Formula; Space group; Theory; Result
HfNb6Mo2; C2/m, No. 12; r²SCAN; "Hf 5d projected DOS at the Fermi level (states/eV per Hf atom) 0.78; Nb 4d projected DOS at the Fermi level (states/eV per Nb atom) 0.97; Mo 4d projected DOS at the Fermi level (states/eV per Mo atom) 0.78"
Pd2Au2Zn5; P-1, No. 2; r²SCAN; "Pd 4d projected DOS at the Fermi level (states/eV per Pd atom) 0.17; Au 5d projected DOS at the Fermi level (states/eV per Au atom) 0.062; Zn 3d projected DOS at the Fermi level (states/eV per Zn atom) 0.006"
V12GaSn3; Pmmm; r²SCAN; "V 3d projected DOS at the Fermi level (states/eV per V atom) 0.74; Ga 4s projected DOS at the Fermi level (states/eV per Ga atom) 0.014; Ga 4p projected DOS at the Fermi level (states/eV per Ga atom) 0.20; Sn 5s projected DOS at the Fermi level (states/eV per Sn atom) 0.013; Sn 5p projected DOS at the Fermi level (states/eV per Sn atom) 0.13"
Pd8AlGe2; Immm, No. 71; r²SCAN; "Pd 4d projected DOS at the Fermi level (states/eV per Pd atom) 0.21; Al 3p projected DOS at the Fermi level (states/eV per Al atom) 0.26; Ge 4s projected DOS at the Fermi level (states/eV per Ge atom) 0.061; Ge 4p projected DOS at the Fermi level (states/eV per Ge atom) 0.32"
Li2MnInS4; P2/m; r²SCAN; "Mn 3d projected DOS at the Fermi level (states/eV per Mn atom) 0.52; In 5s projected DOS at the Fermi level (states/eV per In atom) 0.003; In 5p projected DOS at the Fermi level (states/eV per In atom) 0.011; S 3p projected DOS at the Fermi level (states/eV per S atom) 0.29"
Zr5Zn2; C2/c, No. 15; r²SCAN; "Zr 4d projected DOS at the Fermi level (states/eV per Zr atom) 0.78; Zn 3d projected DOS at the Fermi level (states/eV per Zn atom) 0.014"
Sc6CoNi5; Cmmm, No. 65; r²SCAN; "Sc 3d projected DOS at the Fermi level (states/eV per Sc atom) 0.41; Co 3d projected DOS at the Fermi level (states/eV per Co atom) 0.22; Ni 3d projected DOS at the Fermi level (states/eV per Ni atom) 0.37"
VSnSb; Fmmm, No. 69; r²SCAN; "V 3d projected DOS at the Fermi level (states/eV per V atom) 0.54; Sn 5s projected DOS at the Fermi level (states/eV per Sn atom) 0.035; Sn 5p projected DOS at the Fermi level (states/eV per Sn atom) 0.15; Sb 5s projected DOS at the Fermi level (states/eV per Sb atom) 0.017; Sb 5p projected DOS at the Fermi level (states/eV per Sb atom) 0.22"